Simulation summary

We ran HSE06 hybrid DFT on SnPdSc (P-62c) (structure optimized with r2SCAN) and found that its mean Fermi velocity is 3.93 ×10⁵ m/s.